Computed values

When an O atom (neighbours Ga at 1.83 Å (which has 4 O), Ga at 1.92 Å (4 O), In at 2.28 Å (4 O); 2.8 Å from the defect) at an O vacancy (charge 0; the missing O was bonded to 2 In and 2 Ga; nearest metals In at 1.6 Å, Ga at 2.0 Å, Ga at 2.4 Å, In at 2.6 Å and Zn at 2.9 Å) in amorphous InGaZnO4 is calculated with HSE06 on r2SCAN geometries (remark: such values missed their lab check; a learned potential made the glass), the quadrupole coupling C_Q of ¹⁷O is 4.79 MHz and the field-gradient asymmetry η is 0.58.